Simulation summary

## bare Ru(0001), bis(2,4-dimethylpentadienyl)ruthenium adsorbed on a full inhibitor layer of (dimethylamino)trimethylsilane (bound by SiMe3(NMe2) → SiC5H14N* + ½ H2; 1.9 per nm²), 1.57 nm² cell, gas at 10 Pa
transition-state theory on r²SCAN+rVV10 results
remark: not checked against measurements; with estimated vibrations
lg θeq for molecular adsorption at 250 °C, with no reactions considered: -12.7

## amorphous TiO2 with 4.1 OH per nm², tricarbonyl(trimethylenemethane)ruthenium adsorbed on a full inhibitor layer of trimethoxy(propyl)silane (bound by Si(nPr)(OMe)3 + H* → SiC5H13O2* + CH4O; 2.0 per nm²), 1.46 nm² cell, gas at 10 Pa
transition-state theory on r²SCAN+rVV10 results
remark: not checked against measurements; one patch of a glass that a learned potential made; with estimated vibrations
lg θeq for molecular adsorption at 250 °C, with no reactions considered: -8.1

## bare Cu(111), (cyclopentadienyl)tris(dimethylamido)hafnium adsorbed on a full inhibitor layer of benzotriazole (bound by benzotriazole → C6H4N3* + ½ H2; 4.7 per nm²), less one molecule per cell,, 1.48 nm² cell, gas at 10 Pa
transition-state theory on r²SCAN+rVV10 results
remark: not checked against measurements; with estimated vibrations
lg θeq for molecular adsorption at 250 °C, with no reactions considered: -8.1

## amorphous HfO2 with 6.7 OH/nm², pentanenitrile adsorbed, 1.19 nm² cell, gas at 10 Pa
transition-state theory on HSE06-D3(BJ)//r²SCAN+rVV10 results
remark: not checked against measurements; one patch of a glass that a learned potential made
lg θeq for molecular adsorption at 250 °C, with no reactions considered: -2.6